{"compound": "amorphous InGaZnO4 of low density (5.24 g/cm³)", "system": "In atom (bonded to 5 O; 3.60 Å from the defect) at an O vacancy holding two H (charge +2; as one H on metal and a hydroxyl; the missing O was bonded to 2 Ga and 1 Zn; nearest metals Ga at 1.9 Å, Ga at 1.9 Å, Zn at 2.6 Å, In at 3.6 Å and Ga at 3.8 Å)", "method": "HSE06 on r2SCAN geometries", "remark": "such values missed their lab check, which had only other elements; a learned potential made the glass", "¹¹⁵In quadrupole coupling C_Q (eQV_zz/h) [MHz]": 206}